Simulation summary

surface product of Mo(NMe2)4 + O-H* → O-Mo(NMe2)3* + NHMe2 on a-SiO<sub>2</sub> with 4.1 OH sites per square nanometer, reaction Mo(NMe2)3* + H2 → MoH(NMe2)2* + HNMe2, lateral cell area: 1.45 nm² by HSE06-D3(BJ)//r2SCAN+rVV10 (remark: not checked against measurements; a structure isn't fully relaxed; one patch of a glass that a learned potential made; the slab has a lower form) => energy of the transition state with respect to the separated reactants 0.91 eV, reaction energy from the separated reactants to the separated products 0.77 eV, energy required to desorb the gaseous product 0.56 eV